{"formula": "wurtzite AlN", "sg": "P63mc", "case": "Mn substituting for Al, charge +1, spin 3/2, about Cs symmetry, nucleus: Al with 4 N at 1.87 to 1.94 Å, 3.11 Å from the atom with the most spin, mean of 2 alike", "xc": "HSE06 hybrid DFT", "aluminum-27 nuclear quadrupole coupling eQV_zz/h [MHz]": 4.57, "ηQ": 0.69, "Voronoi spin population of the atom [electrons]": 0.007, "atomic s spin population ρs (PAW sphere) [electrons]": 0.002, "p-orbital spin population in the atom's PAW sphere [electrons]": 0.004, "atomic d spin population ρd (PAW sphere) [electrons]": 0.001}
{"formula": "θ-Al2O3", "sg": "C2/m", "case": "N substituting for O paired with a vacant Al site, charge -3, spin 1/2, on the Al site with 4 O at a mean 1.77 Å and the O site with 3 Al at a mean 1.83 Å, about Cs symmetry, nucleus: Al with 5 O at 1.87 to 2.06 Å and 1 N at 1.92 Å, 1.92 Å from the atom with the most spin, mean of 2 alike", "xc": "HSE06 hybrid DFT", "aluminum-27 nuclear quadrupole coupling eQV_zz/h [MHz]": -6.94, "ηQ": 0.38, "Voronoi spin population of the atom [electrons]": 0.001, "atomic s spin population ρs (PAW sphere) [electrons]": -0.003, "p-orbital spin population in the atom's PAW sphere [electrons]": -0.002, "atomic d spin population ρd (PAW sphere) [electrons]": 0.003}